Simulation summary

[GGA-PBEsol] BaO6PbSn2 (Pmm2) (remark: doubtful): hole effective mass (harmonic mean over directions) = 1.226 m₀
[GGA-PBE] AlGaN2 (P3m1), -1.5% axial strain along [1-100] at fixed cross-section: hole effective mass (harmonic mean over directions) = 0.593 m₀, E_strain = 2.761 meV per atom, uniaxial normal stress (compression negative) = -5.335 GPa
[r²SCAN+D3(BJ)-ATM] Mo2O11V2 (R-3m) (remark: doubtful): hole effective mass (harmonic mean over directions) = 2.075 m₀
[GGA-PBE] Li2ScBiS4 (C2/m): hole effective mass (harmonic mean over directions) = 0.711 m₀
[PBE+SOC] AsGaInP (P-4m2), under biaxial strain of +1.5% in the (001) plane: hole effective mass (harmonic mean over directions) = 0.077 m₀
[RPBE+U] gamma-CuI: hole effective mass (harmonic mean over directions) = 0.514 m₀ [observed: hole mass 1.4 m_e (γ)]
[revPBE] Si5Ge3 (P-43m), +2.4% biaxial strain in the (111) plane, other dimensions held: hole effective mass (harmonic mean over directions) = 0.149 m₀
[rSCAN] GaN2Sc (P3m1) (remark: doubtful): hole effective mass (harmonic mean over directions) = 0.778 m₀
[PBE+D3(BJ)] S7SeSn4 (Cm), +2% axial strain along [001] at fixed cross-section (remark: doubtful): hole effective mass (harmonic mean over directions) = 0.807 m₀
[r²SCAN] MgSe2Zn (Cm), under biaxial strain of -0.8% in the (100) plane: hole effective mass (harmonic mean over directions) = 0.458 m₀, E_strain = 0.941 meV per atom, mean biaxial stress (tension positive) = -0.725 GPa
[PBE+D3(BJ)] Mg3Ag2S4 (P-43m): hole effective mass (harmonic mean over directions) = 0.355 m₀, G_Hill = 11.66 GPa, E_VRH = 32.61 GPa, elastic modulus C11 = 71.46 GPa, elastic modulus C12 = 44.69 GPa
[LDA] MoO4W (Cm), at 2 GPa: hole effective mass (harmonic mean over directions) = 0.429 m₀
[r²SCAN] Ba2O6SnTi (P4/mmm), under biaxial strain of -2.4% in the (100) plane (remark: doubtful): hole effective mass (harmonic mean over directions) = 1.134 m₀
[TPSS] cubic perovskite HfO3Pb (remark: doubtful): hole effective mass (harmonic mean over directions) = 0.474 m₀
[r²SCAN] HfGeO4 (P-421m): hole effective mass (harmonic mean over directions) = 1.882 m₀
[rVV10] wurtzite CdSe (P6_3mc) (remark: doubtful: the gap is so narrow that the bands may be inverted): hole effective mass (harmonic mean over directions) = 0.084 m₀ [observed: hole mass 0.6 m_e]
[GGA-PBEsol] Al2B2N3P (Pm): hole effective mass (harmonic mean over directions) = 0.388 m₀, G_Hill = 110.1 GPa, E_VRH = 279.7 GPa, ν_H = 0.270, polycrystalline longitudinal elastic wave velocity v_l = 10.51 km s⁻¹
[r²SCAN] HfS2Se2Sn (P3m1): hole effective mass (harmonic mean over directions) = 0.346 m₀
[GGA-PBE] Sr2HfSnO6 (P4/m), +1.6% uniaxial strain along [100]: hole effective mass (harmonic mean over directions) = 1.197 m₀, E_strain = 2.100 meV per atom, uniaxial normal stress (compression negative) = 3.141 GPa
[LDA] B4N3P (Pmm2): hole effective mass (harmonic mean over directions) = 0.449 m₀
[GGA-PBEsol] CO6Si2 (C222) (remark: doubtful): hole effective mass (harmonic mean over directions) = 2.442 m₀
[GGA-PBEsol] LiNbO6RbTa (R3m): hole effective mass (harmonic mean over directions) = 1.551 m₀, G_Hill = 44.64 GPa, E_VRH = 121.1 GPa, ν_H = 0.356, polycrystalline longitudinal elastic wave velocity v_l = 5.776 km s⁻¹
[GGA-PBEsol] LuO8ScTa2 (Cm): hole effective mass (harmonic mean over directions) = 2.678 m₀
[GGA-PBE] F3N3Ni2Ti2 (R3), under biaxial strain of +1% in the (0001) plane (remark: doubtful: the gap is so narrow that the bands may be inverted): hole effective mass (harmonic mean over directions) = 3.143 m₀